Computed values

Compound, Space group, Theory, Remark, Formation energy referenced to the I4/mcm phases of SrCo2N2 and CaCo2N2 [meV/atom]
Ca1 Co4 N4 Sr1, I422, HSE06, doubtful: the cell and its end members may not have kept one structure, 5.864